Calculated properties

binary-encounter-Bethe (BEB) theory on G0W0 levels//ωB97X-D3(BJ) run on gaseous InCl3(CO), name: carbonyltrichloroindium (remark: not checked against measurements) finished: total electron-impact ionization cross section at 12 eV = 0.0873 Å², total electron-impact ionization cross section at 15 eV = 2.23 Å², total electron-impact ionization cross section at 20 eV = 5.92 Å², total electron-impact ionization cross section at 30 eV = 11.1 Å², total electron-impact ionization cross section at 50 eV = 15.5 Å², total electron-impact ionization cross section at 70 eV = 16.5 Å²